[transition-state theory with Eckart tunneling on ωB97M-V//ωB97X-D3(BJ)] gas-phase reaction MoOCl₄ + CH₃C(O)OH → MoO(CH₃C(O)O)Cl₃ + HCl (remark: this method missed its lab check on rates; overstated, as the saddle lies below the reactants): high-pressure-limit log₁₀(reaction efficiency per collision) at 100 °C = -3.3, high-pressure-limit log₁₀(reaction efficiency per collision) at 200 °C = -3.7, high-pressure-limit log₁₀(reaction efficiency per collision) at 300 °C = -4.0, high-pressure-limit log₁₀(reaction efficiency per collision) at 400 °C = -4.1
[transition-state theory with Eckart tunneling on ωB97M-V//ωB97X-D3(BJ)] gas-phase oxidative addition Cu(acac) + N2H4 → Cu(acac)(NH2)2, acac: acetylacetonate (remark: this method missed its lab check on rates; spin-contaminated; may be far slower at low pressure; the pair may be trapped as a complex): high-pressure-limit log₁₀(reaction efficiency per collision) at 100 °C = -12.0, high-pressure-limit log₁₀(reaction efficiency per collision) at 200 °C = -10.6, high-pressure-limit log₁₀(reaction efficiency per collision) at 300 °C = -9.5, high-pressure-limit log₁₀(reaction efficiency per collision) at 400 °C = -8.8
[transition-state theory with Eckart tunneling on ωB97M-V//ωB97X-D3(BJ)] gas-phase protolysis of the antimony complex Sb(N(CH₃)₂)3 by CH₃OH to give Sb(N(CH₃)₂)2(CH₃O) + HN(CH₃)₂ (remark: this method missed its lab check on rates): high-pressure-limit log₁₀(reaction efficiency per collision) at 100 °C = -7.3, high-pressure-limit log₁₀(reaction efficiency per collision) at 200 °C = -7.0, high-pressure-limit log₁₀(reaction efficiency per collision) at 300 °C = -6.7, high-pressure-limit log₁₀(reaction efficiency per collision) at 400 °C = -6.5
[transition-state theory with Eckart tunneling on ωB97M-V//ωB97X-D3(BJ)] the gas-phase ligand exchange RuH(O)F3 + BH3 → RuH2(O)F2 + BH2F (remark: not checked against measurements; a species has a lower, rearranged form; overstated, as the saddle lies below the reactants): high-pressure-limit log₁₀(reaction efficiency per collision) at 100 °C = -2.2, high-pressure-limit log₁₀(reaction efficiency per collision) at 200 °C = -2.5, high-pressure-limit log₁₀(reaction efficiency per collision) at 300 °C = -2.7, high-pressure-limit log₁₀(reaction efficiency per collision) at 400 °C = -2.8
[transition-state theory with Eckart tunneling on ωB97M-V//ωB97X-D3(BJ)] SiHI(CH₃)₂ + HI → SiHI₂CH₃ + CH₄ (gas-phase protonolysis) (remark: this method missed its lab check on rates): high-pressure-limit log₁₀(reaction efficiency per collision) at 100 °C = -26.3, high-pressure-limit log₁₀(reaction efficiency per collision) at 200 °C = -21.6, high-pressure-limit log₁₀(reaction efficiency per collision) at 300 °C = -18.5, high-pressure-limit log₁₀(reaction efficiency per collision) at 400 °C = -16.4
[transition-state theory with Eckart tunneling on ωB97M-V//ωB97X-D3(BJ)] gas-phase reaction of Ir(acac)(cod) with CH₃CH₂I to give Ir(C₂H₅)(acac)(cod)I, acac: acetylacetonate, cod: 1,5-cyclooctadiene (remark: this method missed its lab check on rates; may be far slower at low pressure; backside and radical paths weren't searched): high-pressure-limit log₁₀(reaction efficiency per collision) at 100 °C = -24.5, high-pressure-limit log₁₀(reaction efficiency per collision) at 200 °C = -20.6, high-pressure-limit log₁₀(reaction efficiency per collision) at 300 °C = -18.1, high-pressure-limit log₁₀(reaction efficiency per collision) at 400 °C = -16.3
[transition-state theory with Eckart tunneling on ωB97M-V//ωB97X-D3(BJ)] gas-phase protolysis Pt(CH3)2(cod) + (CH3)2NNH2 → Pt(CH3N(CH3)NH)(CH3)(cod) + CH4, cod: 1,5-cyclooctadiene (remark: this method missed its lab check on rates): high-pressure-limit log₁₀(reaction efficiency per collision) at 100 °C = -25.5, high-pressure-limit log₁₀(reaction efficiency per collision) at 200 °C = -21.8, high-pressure-limit log₁₀(reaction efficiency per collision) at 300 °C = -19.3, high-pressure-limit log₁₀(reaction efficiency per collision) at 400 °C = -17.4
[transition-state theory with Eckart tunneling on ωB97M-V//ωB97X-D3(BJ)] gas-phase protolysis Mo((CH3)3CN)2(N(CH3)2)2 + CH3OH → Mo((CH3)3CN)2(N(CH3)2)(CH3O) + HN(CH3)2 (remark: this method missed its lab check on rates): high-pressure-limit log₁₀(reaction efficiency per collision) at 100 °C = -7.3, high-pressure-limit log₁₀(reaction efficiency per collision) at 200 °C = -7.2, high-pressure-limit log₁₀(reaction efficiency per collision) at 300 °C = -7.1, high-pressure-limit log₁₀(reaction efficiency per collision) at 400 °C = -6.9